DFT results

α-quartz SiO₂ in #154, at a pressure of 4 GPa; HSE06+BSE; binding energy of the lowest direct exciton: 1.057 eV; refractive index at 589 nm with excitons: 1.633 [experimental value: SiO2 (quartz, P3121) at ambient pressure: refractive index 1.5442 (at 589 nm, 293 K); SiO2 (α-quartz, P3121) at ambient pressure: exciton binding energy 0.6 eV (single crystal, approximate, absorption edge minus first exciton peak)]
TlSbF6 in R-3m, +1.5% shear strain between [1-100] and [11-20]; HSE06+BSE; binding energy of the lowest direct exciton: 2.208 eV; energy of the lowest bright exciton: 4.184 eV; refractive index at 589 nm with excitons: 1.735
BaSiF₆ in #225; HSE06+BSE; binding energy of the lowest direct exciton: 2.041 eV; refractive index at 589 nm with excitons: 1.385
SnGeS4 in I-4, +3% biaxial strain in the (100) plane; HSE06+BSE; binding energy of the lowest direct exciton: 0.420 eV; energy of the lowest bright exciton: 2.933 eV; refractive index at 589 nm with excitons: 2.569
Cs₂RbI₃ in #164; HSE06+BSE; binding energy of the lowest direct exciton: 0.754 eV; energy of the lowest bright exciton: 4.061 eV; refractive index at 589 nm with excitons: 1.890
BaSrCaWO₆ in #216; HSE06+BSE; binding energy of the lowest direct exciton: 1.169 eV; refractive index at 589 nm with excitons: 2.139
HfZr₂TiO₈ in #111, (100) biaxial strain, ε = -1%; G0W0+BSE; binding energy of the lowest direct exciton: 0.620 eV; energy of the lowest bright exciton: 4.865 eV; refractive index at 589 nm with excitons: 2.310
Cs₂MgBr₄ in #139; G0W0+BSE; binding energy of the lowest direct exciton: 0.779 eV; energy of the lowest bright exciton: 5.967 eV; refractive index at 589 nm with excitons: 1.766
SiHF₃ in #36; HSE06+BSE; binding energy of the lowest direct exciton: 3.337 eV; energy of the lowest bright exciton: 6.904 eV; refractive index at 589 nm with excitons: 1.401
AgBC4N4 in P-43m, +2.25% uniaxial strain along [111], other dimensions held; HSE06+BSE; binding energy of the lowest direct exciton: 1.891 eV; energy of the lowest bright exciton: 4.325 eV; refractive index at 589 nm with excitons: 1.659
YSc3O8 in Cm, +1.6% biaxial strain in the (010) plane; HSE06+BSE; binding energy of the lowest direct exciton: 1.079 eV; energy of the lowest bright exciton: 4.175 eV; refractive index at 589 nm with excitons: 2.126
fluorite CaF₂, shear strain of +2.25% between the [001] and [110] directions; HSE06+BSE; binding energy of the lowest direct exciton: 1.313 eV; energy of the lowest bright exciton: 8.370 eV; refractive index at 589 nm with excitons: 1.573 [experimental value: unstrained CaF2 (Fm-3m): exciton binding energy 1 eV (single crystal, from exciton peak to conduction band bottom, spectra accuracy about 0.6 eV, X-ray emission/quantum yield spectra), refractive index 1.43 (typical value)]
α-V2O5 in Pmmn, +3% biaxial strain in the (100) plane, other dimensions held; HSE06+BSE; binding energy of the lowest direct exciton: 1.392 eV; energy of the lowest bright exciton: 2.880 eV
B-Ta₂O₅ in #15, at a pressure of 9 GPa; HSE06+BSE; binding energy of the lowest direct exciton: 0.541 eV; energy of the lowest bright exciton: 4.582 eV; refractive index at 589 nm with excitons: 2.428 [experimental value: Ta2O5 (phase not stated) at ambient pressure: refractive index 2.28 (at 400 nm)]
CaLa₂ZrO₆ in #146; HSE06+BSE (remark: doubtful); binding energy of the lowest direct exciton: 0.908 eV; energy of the lowest bright exciton: 5.255 eV; refractive index at 589 nm with excitons: 2.119
scheelite-type BaMoO4 in I41/a; G0W0+BSE; binding energy of the lowest direct exciton: 2.018 eV; energy of the lowest bright exciton: 5.067 eV; refractive index at 589 nm with excitons: 1.865